First-principles data

We ran HSE06 ΔSCF on r²SCAN geometries on Be on Ga's site next to Cl on O's site in β-Ga2O3 (C2/m) (charge 0, on the Ga site with 4 O at 1.84 to 1.87 Å and the O site with 3 Ga at 1.84 to 1.94 Å, atom: Cl with 1 Be at 2.21 Å, 2 Ga at 2.35 Å and 2 O at 2.86 to 2.87 Å, part of the defect) (remark: such values missed their lab check, which had only other elements) and found that its Cl 2p core-level binding energy shift relative to substitutional Cl on the O site in charge state +1 is -0.88 eV.